DFT results

According to PBEsol, a 2D sheet of Bi2 Ge1 Te4 (uniaxial Δa/a_0 = +2%, with a the shortest lattice vector) has a hole effective mass (harmonic mean over directions) of 0.713 m_0, an E_strained − E_unstrained of 2.062 meV atom⁻¹ and a uniaxial membrane stress (negative in compression) of 1.574 N/m.
At the rev-vdW-DF2 level, PbZnO2 (P4mm) (remark: doubtful) shows a hole effective mass (harmonic mean over directions) of 0.834 m_0.
At the LDA level, tetragonal As2 K1 Mg2 Na1 (P4mm, No. 99) (ε_biax = +3% in the (100) plane) (remark: doubtful) shows a hole effective mass (harmonic mean over directions) of 0.228 m_0.
According to PBEsol, InScN2 (P3m1) (+2% uniaxial strain along [1-100], other dimensions held) (remark: doubtful) has a hole effective mass (harmonic mean over directions) of 0.574 m_0.
At the r²SCAN level, GeSi2O6 (C222) (remark: doubtful) shows a hole effective mass (harmonic mean over directions) of 3.040 m_0.
At the LDA level, tetragonal Hf1 O7 Sr3 Ti1 (I4mm, No. 107) shows a hole effective mass (harmonic mean over directions) of 1.389 m_0.
According to PBE, monoclinic Ge5 N8 Si1 (Pm, No. 6) (ε_biax = -0.8% in the (001) plane) (remark: doubtful) has a hole effective mass (harmonic mean over directions) of 5.470 m_0.
At the PBE+D3(BJ) level, orthorhombic Au1 Cl1 Cu1 I1 (Pmm2, No. 25) (constrained to the NaAuClI lattice) (remark: doubtful: the gap is so narrow that the bands may be inverted) shows a hole effective mass (harmonic mean over directions) of 1.808 m_0.
According to r2SCAN+rVV10, trigonal Bi3 Ge1 Sb1 Te7 (P3m1, No. 156) (ε_biax = +1.2% in the (0001) plane) has a hole effective mass (harmonic mean over directions) of 0.136 m_0, an E_strained − E_unstrained of 2.063 meV atom⁻¹ and a mean in-plane normal stress in the tension-positive convention of 0.848 GPa.
At the PBE+D3(BJ) level, monoclinic Ge1 S4 Sn1 (P2/m, No. 10) (remark: doubtful) shows a hole effective mass (harmonic mean over directions) of 0.789 m_0.
According to PBE+D3, SbSBr (Pnma) (-2% biaxial strain in the (010) plane) has a hole effective mass (harmonic mean over directions) of 0.610 m_0.
At the r²SCAN level, cubic Cl3 Mg3 P1 (Pm-3m, No. 221) (remark: doubtful) shows a hole effective mass (harmonic mean over directions) of 0.713 m_0.
According to r2SCAN+D3(BJ), H12CuGeN2O6 (P-1) (on the lattice of H12CuSnN2O6) has a hole effective mass (harmonic mean over directions) of 2.439 m_0 and a maximum spin magnetic moment on a single atom of 0.642 μB.
At the PBE level, trigonal Cu2 In1 O4 Sc1 (P-3m1, No. 164) ((0001)-plane biaxial strain: -3%, cell clamped out of plane) (remark: doubtful) shows a hole effective mass (harmonic mean over directions) of 1.276 m_0 and an E_strained − E_unstrained of 21.32 meV atom⁻¹.
According to optB88-vdW, tetragonal F4 Pb1 Sr1 (P4/nmm, No. 129) has a hole effective mass (harmonic mean over directions) of 2.666 m_0.
At the LDA (VWN) level, rhombohedral Ga1 In1 S2 (R3m, No. 160) shows a hole effective mass (harmonic mean over directions) of 0.250 m_0.